First-principles data

Calculations on an O atom (bonded to 3 Ga and 1 Zn at 1.86 to 2.17 Å) in amorphous InGaZnO4 (no defects, quench #7) with HSE06 on r2SCAN geometries (remark: such values missed their lab check; a learned potential made the glass; the sign means little, as η is near 1) yield a quadrupole coupling C_Q of ¹⁷O of 4.00 MHz.